Simulation summary

formula & system & functional & remark & segregation energy from the same sort of site in bulk NiSi (negative if bound) (most stable site) [eV] \\
\hline
O_i at the (011) twin boundary in NiSi (MnP structure) & boundary loaded with 1.51 solute atoms per nm² & RPBE & not checked against measurements & -0.43 \\